Relaxed structures from a DFT study of these cases:
- an O vacancy with added N near the interface of monoclinic HfO2(001) on amorphous SiO2
- an O vacancy near the interface of monoclinic HfO2(001) on amorphous SiO2

They can include metastable forms and reference structures, such as a clean host or a free molecule. Learned potentials proposed many of the starting structures, and made any amorphous part.

A periodic cell (Hf50NO177Si39, charge +2, net moment 1 μB), relaxed in r2SCAN:
267
Lattice="11.4649 0 0 0.1224 11.5557 0 0 0 26.6217" pbc="T T T"
O 10.558 1.821 0.056
O 0.548 4.109 0.064
O 2.893 8.684 0.108
O 7.939 8.823 0.116
O 3.55 11.369 0.147
O 1.233 6.767 0.243
O 5.838 5.091 0.436
O 0.578 9.32 0.477
O 2.799 2.299 0.55
O 9.63 5.272 0.562
O 7.403 0.25 0.66
N 5.617 6.374 0.807
Hf 5.659 11.289 0.783
Hf 10.008 9.008 0.956
Hf 3.298 6.742 1.06
Hf 0.774 2.23 1.232
Hf 7.759 4.562 1.16
Hf 9.122 0.78 1.353
Hf 4.573 3.183 1.538
Hf 0.103 5.569 1.611
Hf 2.403 10.108 1.566
O 8.267 2.743 1.656
Hf 6.907 7.903 1.689
O 1.205 0.312 1.77
O 3.479 4.866 1.784
O 5.807 9.555 1.807
O 10.621 7.349 2.006
O 5.396 1.392 2.376
O 10.099 10.655 2.38
O 7.83 6.056 2.496
O 0.888 3.759 2.563
O 3.294 8.306 2.555
O 10.785 1.724 2.706
O 6.247 3.978 2.693
O 8.566 8.607 2.703
O 1.686 6.283 2.791
O 3.91 10.893 2.766
O 8.149 0.574 3.247
O 3.48 2.813 3.277
O 10.368 5.12 3.264
O 1.252 9.721 3.255
O 5.875 7.488 3.406
Hf 7.117 2.271 3.653
Hf 0.318 11.547 3.66
Hf 2.555 4.607 3.769
Hf 9.508 6.949 3.755
Hf 4.839 9.279 3.761
Hf 3.964 0.986 4.071
Hf 8.661 10.295 4.09
Hf 10.835 3.318 4.175
Hf 6.306 5.616 4.203
Hf 1.759 7.931 4.161
O 1.927 0.73 4.409
O 8.821 3.044 4.444
O 6.646 9.995 4.399
O 4.306 5.341 4.458
O 11.237 7.536 4.57
O 5.872 1.297 5.013
O 10.544 10.532 5.027
O 1.29 3.604 5.121
O 8.215 5.912 5.122
O 3.649 8.22 5.15
O 11.138 1.446 5.315
O 6.577 3.762 5.331
O 4.379 10.693 5.336
O 2.05 6.052 5.402
O 8.952 8.374 5.356
O 3.588 1.995 5.911
O 1.36 8.955 5.92
O 8.269 11.27 5.89
O 10.476 4.34 5.965
O 5.941 6.573 6.016
Hf 1.577 1.702 6.31
Hf 6.276 10.93 6.304
Hf 8.463 4.03 6.354
Hf 3.913 6.325 6.396
Hf 10.841 8.598 6.368
Hf 9.892 0.391 6.721
Hf 5.308 2.72 6.73
Hf 0.753 5.032 6.825
Hf 7.695 7.321 6.804
Hf 3.105 9.629 6.772
O 2.138 11.418 7.042
O 8.945 2.203 7.097
O 4.361 4.506 7.126
O 6.704 9.097 7.074
O 11.309 6.833 7.231
O 6.198 1.008 7.639
O 10.874 10.248 7.638
O 1.645 3.313 7.715
O 8.565 5.616 7.761
O 3.998 7.92 7.76
O 0.085 1.258 7.936
O 4.774 10.486 7.928
O 6.999 3.595 7.97
O 2.435 5.883 8.035
O 9.338 8.166 8.021
O 8.81 0.053 8.501
O 4.28 2.409 8.536
O 2.001 9.272 8.508
O 11.151 4.685 8.624
O 6.658 7.008 8.662
Hf 7.901 1.848 8.91
Hf 1.081 11.089 8.896
Hf 3.318 4.184 8.997
Hf 5.657 8.782 8.959
Hf 10.219 6.494 9.092
Hf 4.689 0.571 9.3
Hf 0.154 2.866 9.392
Hf 9.37 9.803 9.377
Hf 7.09 5.182 9.452
Hf 2.486 7.528 9.483
O 2.695 0.234 9.665
O 7.38 9.515 9.716
O 9.625 2.419 9.848
O 5.085 4.869 9.856
O 0.521 7.07 9.927
O 6.584 0.823 10.244
O 11.256 10.108 10.203
O 2.023 3.157 10.306
O 8.965 5.354 10.389
O 4.432 7.715 10.387
O 0.45 0.973 10.542
O 7.324 3.273 10.525
O 5.127 10.215 10.515
O 2.827 5.587 10.643
O 9.681 7.906 10.716
O 4.309 1.597 11.07
O 2.111 8.814 11.111
O 8.962 10.938 11.128
O 11.247 3.835 11.261
Hf 2.302 1.195 11.548
O 6.712 6.088 11.506
Hf 9.208 3.602 11.601
Hf 7.05 10.449 11.613
Hf 4.702 5.894 11.652
Hf 0.106 8.227 11.727
Hf 6.121 2.177 11.803
Hf 10.746 11.517 11.847
Hf 3.857 9.449 11.919
Hf 1.546 4.575 12.059
O 3.021 11.123 12.345
Hf 8.394 7.012 12.406
O 7.506 8.741 12.36
O 4.999 3.841 12.488
O 1.457 6.858 12.587
O 10.991 9.811 12.711
O 9.634 1.645 12.786
O 7.211 0.653 12.875
O 2.536 2.874 12.856
O 7.602 3.056 13.041
O 4.011 7.678 12.998
O 0.706 0.651 13.135
O 9.336 4.924 13.087
O 5.455 10.5 13.092
O 10.468 7.053 13.169
O 3.275 5.372 13.285
O 4.775 1.583 13.61
Si 3.993 3.09 13.562
Si 2.712 6.87 13.609
Si 8.248 1.692 13.653
O 0.453 4.759 13.663
Si 10.567 5.568 13.951
Si 5.039 0.036 14.262
O 1.608 9.83 14.264
O 8.051 6.927 14.368
Si 0.854 11.303 14.474
O 10.803 11.052 15.041
O 3.886 3.524 15.067
O 2.302 7.411 15.078
O 3.939 11.014 15.102
O 8.212 1.677 15.271
O 6.154 0.25 15.394
O 10.377 5.386 15.545
Si 1.603 8.807 15.542
O 8.962 9.141 15.476
O 1.549 0.435 15.709
Si 8.224 7.706 15.761
O 11.512 8.653 15.93
Si 10.342 9.794 15.975
Si 6.898 1.4 16.241
Si 2.911 11.13 16.33
O 6.007 2.756 16.413
O 6.774 7.942 16.406
Si 4.616 3.601 16.498
O 2.422 9.612 16.701
O 4.802 5.176 16.788
O 9.046 6.958 16.972
Si 10.251 5.886 17.08
O 3.546 2.989 17.53
O 0.177 6.57 17.546
O 10.194 10.33 17.474
O 3.425 0.337 17.59
O 4.577 7.743 17.639
O 7.208 0.821 17.715
Si 6.07 8.389 17.773
Si 4.227 6.18 17.931
O 6.254 9.982 17.881
O 2.649 6.002 18.124
O 9.993 4.736 18.236
Si 3.077 1.714 18.386
O 1.497 1.728 18.692
Si 7.017 11.13 18.733
Si 1.221 6.371 18.758
Si 10.045 10.593 19.047
O 6.667 7.786 19.172
O 5.013 5.731 19.274
O 10.735 0.378 19.419
O 8.452 10.698 19.37
O 1.338 7.722 19.623
O 3.958 1.766 19.725
Si 10.716 4.403 19.683
O 0.674 5.179 19.704
Si 0.366 1.483 19.829
O 10.737 9.385 19.889
O 5.973 11.467 19.921
O 10.992 2.847 19.974
Si 6.176 6.529 20.052
O 7.437 5.581 20.341
O 1.803 10.138 20.449
Si 0.715 8.925 20.469
Si 4.796 0.826 20.725
O 9.832 4.897 20.956
O 1.154 1.019 21.197
O 5.513 6.925 21.497
O 3.653 0.006 21.573
O 5.746 1.764 21.63
Si 8.358 5.058 21.552
Si 2.171 11.257 21.572
O 5.19 4.293 21.974
O 0.525 8.488 22.033
O 7.729 3.64 22.084
Si 6.221 3.098 22.366
Si 5.028 5.801 22.548
O 8.338 6.17 22.774
O 1.683 10.629 23.022
O 3.549 6.022 23.115
Si 0.741 9.332 23.386
O 5.981 5.864 23.872
O 6.126 2.707 23.952
Si 7.391 6.59 24.021
O 10.776 9.769 24.002
O 10.204 0.692 24.31
O 7.157 8.158 24.295
O 11.446 2.957 24.393
O 1.663 4.971 24.411
O 8.278 10.447 24.509
Si 3.208 5.368 24.559
O 1.362 8.395 24.57
O 3.768 1.477 24.748
O 10.601 5.383 24.764
Si 9.819 10.777 24.791
O 4.043 4.015 24.857
Si 4.891 2.666 24.965
Si 0.358 4.379 25.065
Si 11.2 1.586 25.166
Si 7.284 9.432 25.296
O 8.074 5.974 25.404
O 1.226 1.016 25.644
O 5.943 10.188 25.744
Si 9.653 6.17 25.783
O 3.531 6.335 25.777
Si 2.832 1.11 26.003
O 10.139 7.664 26.008
Si 1.408 8.252 26.163
O 9.945 10.785 26.425
O 5.438 2.387 26.482

A periodic cell (Hf50NO177Si39, charge +2, net moment 1 μB), relaxed in r2SCAN:
267
Lattice="11.4649 0 0 0.1224 11.5557 0 0 0 26.6217" pbc="T T T"
O 10.542 1.851 0.08
O 0.51 4.112 0.116
O 2.903 8.64 0.123
O 3.494 11.334 0.107
O 1.201 6.762 0.223
O 6.15 4.297 0.366
O 2.79 2.295 0.519
O 9.613 5.339 0.526
O 0.624 9.346 0.466
O 7.481 0.225 0.61
Hf 5.706 11.438 0.652
Hf 10.105 9.053 0.934
Hf 0.795 2.239 1.241
Hf 3.193 6.723 1.18
Hf 7.784 4.485 1.288
Hf 9.162 0.776 1.37
Hf 4.731 3.191 1.39
Hf 2.403 10.125 1.546
Hf 11.516 5.562 1.612
Hf 7.024 8.112 1.569
O 1.199 0.321 1.785
O 8.31 2.654 1.784
O 3.518 4.812 1.761
O 5.873 9.675 1.839
N 5.258 6.998 1.86
O 10.62 7.375 2.023
O 5.466 1.412 2.35
O 10.14 10.662 2.382
O 7.719 6.189 2.493
O 0.876 3.775 2.583
O 3.205 8.393 2.595
O 10.802 1.728 2.734
O 8.573 8.666 2.715
O 6.303 3.952 2.837
O 1.699 6.274 2.775
O 3.872 10.946 2.789
O 8.135 0.508 3.249
O 3.547 2.831 3.238
O 10.279 5.096 3.223
O 5.586 7.387 3.161
O 1.212 9.738 3.263
Hf 0.208 0.001 3.673
Hf 7.156 2.221 3.681
Hf 2.603 4.567 3.737
Hf 9.481 6.952 3.743
Hf 4.782 9.388 3.745
Hf 3.97 1.055 4.056
Hf 8.665 10.292 4.122
Hf 10.847 3.316 4.186
Hf 6.341 5.525 4.236
Hf 1.737 7.952 4.168
O 1.938 0.768 4.415
O 6.634 9.88 4.446
O 8.837 3.009 4.508
O 4.326 5.318 4.481
O 11.22 7.511 4.579
O 5.872 1.298 5.031
O 10.533 10.539 5.044
O 1.305 3.61 5.117
O 8.226 5.894 5.129
O 3.644 8.258 5.14
O 11.144 1.454 5.338
O 4.378 10.721 5.341
O 6.599 3.789 5.407
O 2.069 6.066 5.399
O 8.947 8.363 5.361
O 3.595 2.039 5.91
O 5.939 6.698 5.906
O 1.347 8.964 5.925
O 8.253 11.289 5.896
O 10.495 4.362 5.962
Hf 1.585 1.713 6.316
Hf 6.267 10.923 6.32
Hf 8.496 4.021 6.392
Hf 3.922 6.34 6.378
Hf 10.835 8.589 6.376
Hf 9.896 0.387 6.734
Hf 5.313 2.726 6.756
Hf 0.776 5.042 6.818
Hf 7.69 7.327 6.808
Hf 3.102 9.635 6.774
O 2.145 11.427 7.046
O 8.973 2.203 7.138
O 6.738 9.117 7.12
O 4.413 4.546 7.153
O 11.322 6.837 7.244
O 10.876 10.245 7.644
O 6.195 1.007 7.655
O 1.655 3.324 7.717
O 8.565 5.627 7.769
O 4 7.928 7.753
O 0.09 1.258 7.947
O 4.774 10.484 7.931
O 7.021 3.584 8.007
O 2.442 5.887 8.034
O 9.34 8.162 8.025
O 8.801 0.038 8.504
O 4.274 2.414 8.541
O 2.001 9.273 8.507
O 11.149 4.68 8.619
O 6.624 6.984 8.634
Hf 7.91 1.839 8.936
Hf 1.083 11.091 8.9
Hf 3.323 4.197 9.002
Hf 5.659 8.78 8.964
Hf 10.225 6.49 9.096
Hf 4.692 0.573 9.309
Hf 0.157 2.869 9.396
Hf 9.37 9.795 9.385
Hf 7.093 5.178 9.466
Hf 2.489 7.53 9.482
O 2.699 0.231 9.67
O 7.384 9.481 9.746
O 9.633 2.403 9.873
O 5.092 4.854 9.88
O 0.527 7.066 9.932
O 11.256 10.109 10.205
O 6.584 0.818 10.258
O 2.026 3.161 10.307
O 8.968 5.348 10.394
O 4.432 7.713 10.389
O 0.456 0.972 10.547
O 7.332 3.268 10.549
O 5.129 10.214 10.517
O 2.832 5.59 10.643
O 9.687 7.903 10.717
O 4.311 1.6 11.073
O 2.111 8.817 11.109
O 8.96 10.942 11.127
O 11.251 3.838 11.263
O 6.715 6.099 11.507
Hf 2.304 1.194 11.552
Hf 9.212 3.597 11.617
Hf 7.054 10.441 11.624
Hf 4.705 5.891 11.66
Hf 0.11 8.229 11.728
Hf 6.124 2.173 11.818
Hf 10.745 11.52 11.846
Hf 3.857 9.447 11.92
Hf 1.55 4.575 12.057
O 3.024 11.122 12.349
Hf 8.401 7.012 12.414
O 7.53 8.748 12.389
O 5.004 3.836 12.5
O 1.461 6.857 12.584
O 10.984 9.812 12.707
O 9.635 1.643 12.798
O 7.214 0.648 12.885
O 2.537 2.872 12.857
O 4.012 7.678 13
O 0.702 0.643 13.136
O 7.604 3.052 13.061
O 9.344 4.923 13.096
O 5.456 10.492 13.092
O 10.474 7.054 13.168
O 3.278 5.37 13.286
O 4.771 1.573 13.612
Si 3.993 3.082 13.566
Si 2.714 6.867 13.61
Si 8.249 1.685 13.666
O 0.461 4.758 13.662
Si 10.578 5.571 13.952
Si 5.032 0.024 14.263
O 1.599 9.815 14.258
O 8.054 6.914 14.371
Si 0.842 11.287 14.47
O 10.79 11.034 15.035
O 3.884 3.508 15.071
O 2.299 7.4 15.078
O 3.93 10.99 15.09
O 8.21 1.66 15.284
O 6.143 0.238 15.399
O 10.399 5.402 15.545
Si 1.592 8.793 15.538
O 8.941 9.126 15.508
O 1.539 0.418 15.704
Si 8.206 7.683 15.771
O 11.499 8.633 15.912
Si 10.334 9.778 15.977
Si 6.894 1.381 16.25
Si 2.903 11.113 16.32
O 6.004 2.738 16.427
O 6.747 7.89 16.405
Si 4.614 3.587 16.501
O 2.406 9.599 16.697
O 4.797 5.165 16.782
O 9.016 6.925 16.981
Si 10.241 5.879 17.082
O 3.537 2.981 17.529
O 10.22 10.322 17.475
O 3.433 0.324 17.567
O 0.132 6.606 17.583
O 4.548 7.725 17.634
O 7.212 0.787 17.715
Si 6.052 8.345 17.775
Si 4.186 6.162 17.913
O 6.282 9.933 17.871
O 2.604 5.986 18.064
O 10.006 4.695 18.204
Si 3.081 1.694 18.373
O 1.502 1.696 18.68
Si 7.032 11.086 18.725
Si 1.207 6.37 18.758
Si 10.064 10.571 19.05
O 6.62 7.729 19.181
O 4.927 5.702 19.277
O 10.742 0.359 19.437
O 8.469 10.663 19.366
O 1.38 7.708 19.635
O 3.973 1.738 19.702
Si 10.716 4.378 19.659
O 0.663 5.174 19.701
Si 0.38 1.464 19.83
O 10.769 9.364 19.881
O 5.972 11.408 19.901
O 11.01 2.829 19.966
Si 6.109 6.47 20.053
O 7.355 5.489 20.31
O 1.833 10.136 20.445
Si 0.75 8.919 20.467
Si 4.825 0.805 20.695
O 9.793 4.866 20.902
O 1.181 1.013 21.194
O 5.816 1.757 21.536
Si 8.33 5.046 21.513
O 5.459 6.858 21.505
O 3.687 0.007 21.57
Si 2.206 11.257 21.568
O 5.16 4.233 22.039
O 0.557 8.49 22.032
O 7.722 3.655 22.143
Si 6.228 3.052 22.372
Si 5.045 5.75 22.605
O 8.355 6.24 22.648
O 1.728 10.628 23.018
O 3.62 5.956 23.295
Si 0.774 9.344 23.378
O 6.087 2.531 23.918
O 6.078 5.844 23.854
Si 7.444 6.664 23.92
O 10.81 9.812 23.973
O 7.132 8.235 24.149
O 10.195 0.745 24.3
O 11.455 3 24.426
O 8.31 10.501 24.44
O 3.578 1.458 24.613
O 1.807 4.901 24.604
O 1.382 8.405 24.565
Si 3.358 5.288 24.752
O 10.713 5.464 24.769
Si 9.848 10.815 24.759
Si 4.848 2.466 24.918
O 4.18 3.918 25.051
Si 0.406 4.403 25.115
Si 11.178 1.626 25.185
Si 7.29 9.483 25.172
O 8.166 6.148 25.287
O 1.166 1.004 25.678
O 5.963 10.224 25.675
Si 9.705 6.236 25.754
Si 2.786 1.093 25.979
O 3.721 6.255 25.967
O 10.222 7.724 26.01
Si 1.426 8.241 26.152
O 5.286 1.864 26.391
O 9.986 10.793 26.391
O 7.973 8.846 26.605

A periodic cell (Hf50NO177Si39, charge -2, net moment 1 μB), relaxed in r2SCAN:
267
Lattice="11.4649 0 0 0.1224 11.5557 0 0 0 26.6217" pbc="T T T"
O 10.454 1.831 0.087
O 0.498 4.048 0.053
O 1.057 6.668 0.112
O 2.929 8.537 0.13
O 3.39 11.248 0.053
O 6.019 3.936 0.188
O 7.942 8.902 0.16
O 2.736 2.251 0.483
O 0.629 9.265 0.497
O 7.421 0.24 0.642
O 9.592 5.312 0.603
Hf 5.646 11.362 0.676
N 5.809 6.608 0.83
Hf 3.857 6.73 0.925
Hf 10.008 9.041 0.979
Hf 7.489 4.691 1.141
Hf 0.741 2.224 1.222
Hf 9.046 0.906 1.426
Hf 4.626 3.128 1.363
Hf 0.128 5.597 1.591
Hf 2.408 10.048 1.554
O 3.553 4.881 1.729
Hf 6.87 7.967 1.735
O 1.18 0.303 1.767
O 8.211 2.818 1.76
O 5.748 9.647 1.818
O 10.639 7.377 2.004
O 5.442 1.45 2.345
O 10.099 10.763 2.377
O 0.91 3.759 2.537
O 7.832 6.173 2.612
O 3.317 8.329 2.592
O 10.789 1.773 2.735
O 8.665 8.708 2.74
O 6.198 4.105 2.762
O 3.847 10.98 2.76
O 1.622 6.275 2.861
O 3.512 2.854 3.24
O 8.134 0.65 3.3
O 10.399 5.167 3.308
O 1.24 9.734 3.262
Hf 0.209 0.015 3.637
Hf 7.128 2.403 3.636
O 5.942 7.646 3.582
Hf 2.611 4.646 3.689
Hf 9.507 6.991 3.737
Hf 4.831 9.362 3.746
Hf 3.973 1.06 4.03
Hf 1.782 7.931 4.137
Hf 8.674 10.354 4.079
Hf 10.86 3.382 4.16
Hf 6.33 5.727 4.186
O 1.928 0.795 4.404
O 4.311 5.456 4.445
O 6.652 10.125 4.394
O 8.845 3.1 4.486
O 11.243 7.6 4.581
O 5.868 1.367 5.014
O 10.552 10.579 5.035
O 1.314 3.663 5.103
O 8.242 5.961 5.183
O 3.657 8.274 5.176
O 11.146 1.491 5.334
O 6.59 3.823 5.343
O 4.372 10.751 5.34
O 2.064 6.106 5.429
O 8.949 8.428 5.38
O 3.593 2.046 5.909
O 1.371 9.002 5.927
O 8.287 11.303 5.936
O 10.504 4.367 6.002
O 5.96 6.589 6.082
Hf 1.588 1.757 6.281
Hf 10.855 8.647 6.343
Hf 6.285 10.995 6.278
Hf 8.476 4.075 6.351
Hf 3.932 6.379 6.378
Hf 9.901 0.453 6.715
Hf 5.326 2.768 6.699
Hf 3.112 9.676 6.748
Hf 0.775 5.089 6.793
Hf 7.711 7.37 6.8
O 2.137 11.467 7.041
O 8.941 2.24 7.11
O 4.34 4.536 7.102
O 6.7 9.148 7.066
O 11.311 6.879 7.231
O 6.213 1.066 7.643
O 10.883 10.302 7.648
O 1.656 3.372 7.71
O 8.592 5.663 7.799
O 4.006 7.976 7.772
O 0.104 1.315 7.949
O 4.783 10.542 7.927
O 7.002 3.653 7.96
O 2.452 5.943 8.044
O 9.354 8.216 8.04
O 8.852 0.12 8.549
O 4.29 2.457 8.534
O 2.012 9.32 8.517
O 11.196 4.756 8.649
O 6.678 7.08 8.682
Hf 7.898 1.899 8.936
Hf 5.669 8.832 8.934
Hf 1.087 11.136 8.877
Hf 3.328 4.228 8.967
Hf 10.23 6.533 9.085
Hf 4.717 0.623 9.279
Hf 0.178 2.924 9.374
Hf 7.123 5.232 9.428
Hf 9.395 9.856 9.358
Hf 2.5 7.57 9.455
O 2.711 0.26 9.663
O 7.405 9.559 9.708
O 9.645 2.562 9.772
O 5.075 4.969 9.812
O 0.533 7.137 9.922
O 6.592 0.8 10.232
O 11.278 10.136 10.214
O 2.058 3.175 10.305
O 8.968 5.446 10.446
O 4.426 7.753 10.394
O 7.235 3.415 10.494
O 5.145 10.231 10.515
O 0.459 1.007 10.553
O 2.808 5.611 10.643
O 9.702 7.946 10.739
O 4.347 1.603 11.075
O 2.115 8.847 11.123
O 8.989 10.947 11.152
O 11.269 3.833 11.277
Hf 2.347 1.208 11.514
O 6.702 6.133 11.519
Hf 9.163 3.544 11.569
Hf 4.712 5.91 11.614
Hf 7.077 10.444 11.604
Hf 0.126 8.254 11.717
Hf 6.221 2.178 11.783
Hf 10.768 11.537 11.846
Hf 3.868 9.459 11.897
Hf 1.554 4.567 12.031
Hf 8.438 6.987 12.331
O 7.546 8.732 12.351
O 3.041 11.14 12.358
O 5.038 3.856 12.463
O 1.462 6.884 12.589
O 11.027 9.838 12.735
O 2.567 2.872 12.849
O 7.245 0.604 12.931
O 9.679 1.629 12.859
O 4.014 7.715 13.016
O 7.592 3.052 13.135
O 9.34 4.901 13.084
O 5.473 10.471 13.098
O 0.717 0.651 13.166
O 10.489 7.042 13.169
O 3.295 5.386 13.273
Si 4.043 3.081 13.507
O 4.814 1.576 13.608
Si 2.726 6.874 13.588
Si 8.267 1.673 13.666
O 0.488 4.764 13.672
Si 10.576 5.54 13.917
Si 5.056 0.03 14.232
O 8.087 6.913 14.347
O 1.615 9.807 14.28
Si 0.844 11.274 14.469
O 3.938 3.509 15.025
O 2.313 7.38 15.083
O 3.941 11.021 15.079
O 10.806 11.018 15.084
O 8.225 1.633 15.303
O 6.136 0.214 15.418
O 10.398 5.347 15.536
Si 1.617 8.772 15.538
O 8.957 9.114 15.551
O 1.534 0.39 15.732
Si 8.24 7.649 15.744
O 11.529 8.62 15.955
Si 10.356 9.757 16.005
Si 6.905 1.354 16.241
Si 2.918 11.094 16.303
O 6.784 7.817 16.419
O 6.014 2.71 16.457
Si 4.621 3.556 16.466
O 2.455 9.571 16.693
O 4.79 5.13 16.787
O 9.062 6.909 16.974
Si 10.267 5.84 17.061
O 3.524 2.941 17.477
O 10.238 10.285 17.518
O 3.43 0.285 17.581
O 0.185 6.532 17.554
O 7.222 0.755 17.715
O 4.59 7.679 17.674
Si 6.106 8.281 17.788
Si 4.221 6.115 17.94
O 6.343 9.868 17.877
O 10.011 4.699 18.24
O 2.642 5.955 18.151
Si 3.089 1.67 18.355
O 1.515 1.693 18.694
Si 7.045 11.057 18.72
Si 1.217 6.358 18.773
Si 10.075 10.566 19.082
O 6.673 7.666 19.198
O 5.002 5.628 19.27
O 10.748 0.367 19.446
O 8.478 10.667 19.394
O 1.357 7.726 19.605
O 3.997 1.733 19.676
Si 10.707 4.386 19.704
O 0.648 5.197 19.748
Si 0.394 1.463 19.846
O 10.769 9.377 19.946
O 5.948 11.358 19.867
O 11.03 2.834 19.979
Si 6.154 6.412 20.079
O 7.398 5.441 20.368
O 1.838 10.137 20.446
Si 0.761 8.915 20.5
Si 4.835 0.785 20.672
O 9.797 4.84 20.97
O 1.191 1.006 21.204
O 3.692 0.003 21.55
O 5.865 1.712 21.484
O 5.461 6.811 21.499
Si 8.331 4.994 21.612
Si 2.21 11.244 21.591
O 5.22 4.182 21.978
O 0.619 8.457 22.05
O 7.744 3.571 22.19
Si 6.235 2.984 22.388
Si 5.014 5.681 22.577
O 8.284 6.154 22.762
O 1.743 10.601 23.02
O 3.514 5.808 23.091
Si 0.788 9.312 23.422
O 6.003 2.428 23.896
O 5.969 5.793 23.876
O 10.801 9.79 23.913
Si 7.366 6.548 24.069
O 10.106 0.677 24.297
O 7.117 8.111 24.328
O 11.237 2.96 24.405
O 1.641 4.735 24.358
O 3.449 1.377 24.54
O 8.295 10.354 24.477
Si 3.174 5.156 24.555
O 1.392 8.401 24.604
O 10.621 5.453 24.784
Si 9.821 10.728 24.782
Si 4.733 2.369 24.881
O 4.048 3.823 24.861
Si 0.285 4.348 25.08
Si 11.06 1.585 25.196
Si 7.287 9.396 25.331
O 8.088 5.915 25.381
O 1.08 1.011 25.651
O 3.477 6.189 25.7
O 5.942 10.196 25.683
Si 9.642 6.186 25.842
Si 2.713 1.03 25.956
O 10.039 7.719 25.995
Si 1.433 8.142 26.208
O 5.102 1.7 26.326
O 10.012 10.739 26.384
